DFT results

thermal ALD of molybdenum films on Mo(110) from MoF5, with H2 as the second reactant, doses: 10 Pa for 2 s then 100 Pa for 10 s, with 5 s purges
functional: a mean-field microkinetic model on r2SCAN+rVV10//rev-vdW-DF2 (worse than guessing on published processes)
remark: this model missed its lab check; self-limited growth; growth that counts as self-limited may still rise with the dose
net Mo atom uptake per ALD cycle at 300 °C: 0.29 atoms/nm²
net Mo atom uptake per ALD cycle at 400 °C: 1.8 atoms/nm²